Calculated properties

At the SG4 level, a neutral Zn vacancy (site 1 of 5) in Cd3Zn5Se8 (space group Pmm2) (32-atom cell, from the pure elements) (remark: doubtful: it includes the strain energy of another functional's geometry) shows an energy of formation of 3.37 eV. According to MACE-MPA-0 (machine-learned potential), a neutral selenium vacancy (V_Se) in Ge3SSeTe (space group Cm) (supercell size: 24 atoms, reference: pure elements) has an energy of formation of 1.77 eV. According to PET-OMat-S (machine-learned potential), the neutral point defect V<sub>N</sub> (site 5 of 6) in HfTa<sub>3</sub>N<sub>6</sub> (space group P2<sub>1</sub>/m) (40-atom supercell, referenced to the pure elements) has an energy of formation of 2.59 eV. At the LDA level, the neutral point defect V<sub>Tl</sub> in CaTl<sub>3</sub> (space group Pm-3m) (32-atom cell, Ca-rich growth conditions) (remark: doubtful: it includes the strain energy of another functional's geometry) shows an energy of formation of 0.53 eV. According to r²SCAN, the neutral point defect H<sub>i</sub> in InGa<sub>7</sub>As<sub>8</sub> (space group Pm) (32-atom supercell, referenced to the pure elements) (remark: doubtful) has an energy of formation of 1.82 eV. According to HSE, the neutral point defect V<sub>Rh</sub> in Ta<sub>2</sub>Nb<sub>5</sub>Rh (space group I4/mmm) (32-atom supercell, referenced to the pure elements) (remark: doubtful: it includes the strain energy of another functional's geometry) has an energy of formation of 4.81 eV. According to MS-B86bl, the neutral point defect V<sub>Ru</sub> in Nb<sub>6</sub>RuIn (space group Pm-3) (32-atom supercell, referenced to the pure elements) (remark: doubtful: it includes the strain energy of another functional's geometry) has an energy of formation of 4.57 eV. According to HSE, a neutral Ru vacancy in SrRuO3 (space group R-3c) (30-atom cell, from the pure elements) (remark: doubtful: it includes the strain energy of another functional's geometry) has an energy of formation of 1.86 eV.